{"compound": "rock-salt vanadium carbide", "method": "LDA", "density of states within about 0.4 eV of the Fermi energy [states/eV per atom]": 0.537}